Calculated properties

TiTe (titanium monotelluride) (P4/nmm, No. 129) by r²SCAN -> density of states within about 0.4 eV of the Fermi level 0.713 states/eV per atom
ZrMoCN (P3, No. 143) by TPSS -> density of states within about 0.4 eV of the Fermi level 0.463 states/eV per atom